Calculated properties

Calculations on Sn3Cr12Si (space group Fm-3) with DFT (PBEsol) yield a bulk modulus of 217 GPa.
With r2SCAN meta-GGA, we obtain for a neutral Zr-on-Sc antisite in Sc2Hf2Zr (space group R-3m) (35-atom cell) a mean outward shift of the defect site's first shell of neighbours of -0.030 Å and a largest shift of a host atom of 0.036 Å.
Calculations on HgMgF2 (space group R-3m) with mBEEF (remark: doubtful: the gap is so narrow that the bands may be crossed or inverted) yield a calculated band gap of 0.11 eV.
Calculations on the Ru5TaTi4 (110) surface (space group P4/mmm) (8.7 Å film) with MACE-MPA-0 (machine-learned potential) yield a surface energy of 2.27 J/m2.
Calculations on Ag2AuS2 (space group I4/mmm) with DFT-LDA yield a density of states within about 0.4 eV of the Fermi level of 0.221 states/eV per atom.
Calculations on a neutral P-on-Al antisite in Al2Ga3P3Sb2 (space group Cm) (30-atom cell, from the pure elements) with DFT (PBEsol) yield a defect formation energy of 2.47 eV.
With DFT (PBEsol), we obtain for AgCuLiCsBr4 (space group C2) an energy of formation of -1.07 eV/atom.
Calculations on the (110) surface of MoCr (space group Pm-3m) (12.7 Å film) with r2SCAN meta-GGA yield a surface energy of 3.16 J/m2.
Calculations on Sb replacing Te in Ba2SeTe (space group R-3m) (1 in 7) with HSEsol yield a net spin moment of the cell of 1 μB and a largest spin moment on one atom of 0.443 μB.
With r2SCAN+D3(BJ), we obtain for a neutral Sn vacancy (site 2 of 2) in Sn3Zr2Se10 (space group C2/m) (30-atom cell, from the pure elements) (remark: doubtful: the cell, or its vacuum, may be too small for this result) a defect formation energy of 3.17 eV.
With HISS, we obtain for the FeCrNbTa (110) surface (space group P4mm) (4.3 Å film) a work function of 4.57 eV.
Calculations on In5Ir (space group I4/mcm) with PET-OMat-S (machine-learned potential) yield a shear modulus (Hill average) of 29.53 GPa, a Young's modulus (Hill average) of 76.99 GPa, an elastic constant C11 of 102.2 GPa, an elastic constant C12 of 23.61 GPa, an elastic constant C13 of 53.77 GPa and an elastic constant C33 of 149.9 GPa.
With r2SCAN meta-GGA, we obtain for a neutral Sb vacancy (next to 4 La and 2 Y) in La3YSb4 (space group Cmmm) (32-atom cell) a mean outward shift of the defect site's first shell of neighbours of 0.077 Å and a largest shift of a host atom of 0.130 Å.
With r2SCAN meta-GGA, we obtain for Ga substituting for Fe (next to 9 Fe and 3 Mn) in MnFe2Co2 (space group P3m1) (6.25% Ga) a lattice constant a of 2.565 Å, a lattice constant c of 21.19 Å, a mean distance from the doped site to its 12 nearest neighbours of 2.613 Å and a change in volume per atom of 0.067 %.
Calculations on Au3Ag5 (space group Pmm2) with MACE-MPA-0 (machine-learned potential) yield a volume of 18.0 Å³/atom.
With CAM-B3LYP, we obtain for P substituting for S in Cs2NbSBr5 (space group I4mm) (1 in 4) (remark: doubtful) a calculated widest gap near the Fermi level of 3.939 eV.